Calculated properties

WZ InAs, In-site Ni by the study of a defect (r2SCAN, against HSE06's band edges) -> E_form (mid-gap Fermi level, growth conditions favoring the defect) 1.67 eV
tetragonal TaPt6Al (space group P4/mmm, no. 123) by r²SCAN -> V/N 15.2 Å3/atom
monoclinic Cd3Se2S (space group Cc, no. 9) by r²SCAN -> r2SCAN high-frequency relative permittivity 6.17
beta-Li3VO4, elements: metals by r²SCAN -> lowest formation energy of an AB + BA antisite defect pair 4.45 eV